Crystal, Space group, Functional, Result
SnTe2, Ibam, r2SCAN+rVV10, mean electron mass 0.31 m_e
AgAl2Se4, "I-4, #82", r2SCAN+rVV10, energy of formation -0.7 eV/atom
Sr3ZrV2O9, "C2, #5", r2SCAN+U, elastic constant (C11) 297 GPa; elastic constant (C12) 94.5 GPa; elastic constant (C13) 100 GPa; elastic constant (C22) 296 GPa; elastic constant (C23) 102 GPa; elastic constant (C33) 290 GPa
Ag2CdSiTeSe3, "Cm, #8", r2SCAN+rVV10 shifted to the HSE06 gap, refractive index at 589 nm (along b) 2.87; refractive index at 589 nm (at 7° from a) 2.99; refractive index at 589 nm (nearly perpendicular to the ab plane) 3.11